HSE06 hybrid DFT gives the Zn(Hf) defect in ordered Hf0.5Zr0.5O2 (Pc) (polar orthorhombic phase, Hf and Zr in alternate (001) planes, charge -1, spin 1/2, about C1 symmetry, nucleus: O with 2 Zr at 2.05 to 2.14 Å and 1 Hf at 2.15 Å, 2.77 Å from the atom with the most spin) (remark: this charge is never the stable one) an isotropic ¹⁷O HFCC of -5.48 MHz, a ¹⁷O anisotropic HFCC A_aniso (A∥ = A_iso + 2A_aniso) of -4.36 MHz, a ¹⁷O nuclear quadrupole coupling e²Qq/h of 2.23 MHz, an EFG asymmetry parameter η of 0.73, a ∫(ρ↑ − ρ↓) dV over the atom's Voronoi cell of 0.022 electrons and a s-projected spin magnetization within the atom's PAW sphere of 0.001 electrons. r²SCAN on HSE06 geometries predicts that the Ta(Hf)–Zr(Hf) complex in HfO2 (hafnium dioxide) (Pca21) (charge -1, spin 1, about C1 symmetry, nucleus: O with 1 Hf at 2.01 Å, 1 Zr at 2.08 Å and 1 Ta at 2.16 Å, 2.16 Å from the atom with the most spin) (remark: the electron may be partly the host's own; in a test radical the isotropic part was over 25% off the all-electron value) has an isotropic ¹⁷O HFCC of -2.16 MHz and a ¹⁷O anisotropic HFCC A_aniso (A∥ = A_iso + 2A_aniso) of 1.11 MHz. PBEsol on HSE06 geometries gives Cl on O's site next to Si on Al's site in α-Al2O3 (R-3c) (charge +1, spin 1/2, about C1 symmetry, nucleus: O with 1 Si at 1.68 Å and 3 Al at 1.88 to 2.12 Å, 1.68 Å from the atom with the most spin) (remark: this charge is never the stable one) an isotropic ¹⁷O HFCC of -101 MHz, a ¹⁷O anisotropic HFCC A_aniso (A∥ = A_iso + 2A_aniso) of -8.11 MHz, a ¹⁷O nuclear quadrupole coupling e²Qq/h of -2.61 MHz and a ∫(ρ↑ − ρ↓) dV over the atom's Voronoi cell of 0.056 electrons. HSE06 hybrid DFT gives the Ni(Ti) defect in tetragonal strontium titanium oxide (I4/mcm) (charge -1, spin 1/2, about C1 symmetry, nucleus: O with 1 Ti at 1.84 Å, 1 Ni at 2.05 Å and 4 Sr at 2.66 to 2.76 Å, 2.05 Å from the atom with the most spin, mean of 2 alike) (remark: some of the distortion may be the host's own) an isotropic ¹⁷O HFCC of -64.6 MHz, a ¹⁷O anisotropic HFCC A_aniso (A∥ = A_iso + 2A_aniso) of -11.5 MHz, a ¹⁷O nuclear quadrupole coupling e²Qq/h of -1.52 MHz, an EFG asymmetry parameter η of 0.07, a ∫(ρ↑ − ρ↓) dV over the atom's Voronoi cell of 0.066 electrons and a s-projected spin magnetization within the atom's PAW sphere of 0.008 electrons.